Q: What does r2SCAN meta-GGA give for BaCuTe₂O₇ (Ama2) (T/K = 300)?
A: The median free path (heat carriers) is 35 nm, the median speed (heat carriers) is 2.7 km/s and the median lifetime (heat carriers) is 13 ps.